Crystal & Space group & Method & Result \\
\hline
Fr₃Ca₂Cl₇ & I4/mmm, No. 139 & r²SCAN+rVV10 & calcium electric field gradient (V_zz) -0.31 ×10²¹ V/m²; (V_xx − V_yy)/V_zz at the Ca site 0.00; modulus of the calcium nuclear quadrupole coupling e²Qq/h 0.307 MHz; highest zero-field quadrupole resonance frequency of the Ca nuclei 0.066 MHz \\
ZrMn₄Pt₁₅ & P4/mmm, No. 123 & r2SCAN & magnetic moment per atom 0.93 μB per atom \\
GaAlN2 & P3m1 & r2SCAN & nitrogen 2p occupation number per atom 4.4; normalized first moment of the occupied N 2p projected density of states about the VBM -2.62 eV \\
SrIn₆ & P4/nbm, No. 125 & r2SCAN & bulk modulus 39 GPa \\